{"formula": "orthorhombic Nb2MoAl", "sg": "Ama2", "xc": "PET-OMAD-S (machine-learned potential)", "elastic Debye temperature [K]": 397.6}
{"formula": "orthorhombic Fe11Si(010)", "sg": "Cmmm", "case": "17.7-Å-thick slab", "xc": "DFT-PBEsol", "density of states within about 0.2 eV of the Fermi level [states/eV per atom]": 1.004, "spin polarisation near the Fermi level [%]": 8.34, "largest spin moment on one atom [μB]": 2.441}
{"formula": "cubic MnNi3Te4", "sg": "P-43m", "xc": "DFT-PBEsol", "remark": "not the ground state", "density [g/cm³]": 7.264, "mean distance to the nearest neighbour [Å]": 2.475, "lattice constant a [Å]": 5.534, "mean distance from Te to its 4 nearest neighbours [Å]": 2.489}
{"formula": "rhombohedral germanium monophosphide", "sg": "R3m", "case": "isolated sheet, N = 4 layers", "xc": "PBEsol+D3", "remark": "doubtful", "ionization potential [eV]": 4.81}